fluorinated (-111) surface of monoclinic HfO2 with 18.3 F atoms per nm², surface Hf atom (bonded to 4 O and 4 F; 2.4 Å below the adsorbate-free surface's top heavy atom) beside reacted AlMe3 (split into CH3Al (on F) and C2H6 (with no bond to the surface)), coverage 0.76 per nm²; r2SCAN ΔSCF on r2SCAN+rVV10 geometries (remark: its lab check passed, but had no case like this; the surface is metastable, as it has a lower form; its calibration, in a metal, may not carry over; other products may be lower; less sure, as electrons probably drifted into a level that the hole pulls down; less sure for a transition metal in a compound); Hf 4f7/2 core ionization energy (relative to the vacuum level of the surface with no adsorbate, calibrated using one experimental peak) 22.93 eV